Ti_Co substitutional defect at the Σ3 (112)/[1-10] symmetric tilt GB in fluorite CoSi<sub>2</sub> (solute coverage of 2.89 nm⁻²) was studied in r2SCAN, where its nearest-neighbour Ti–Si spacing (minimum) equals 2.43 angstrom, its nearest-neighbour Ti–Co spacing (minimum) equals 2.73 angstrom, its titanium solute charge by Bader partitioning equals 1.28 e and its normal expansion relative to the clean grain boundary equals 0.07 angstrom.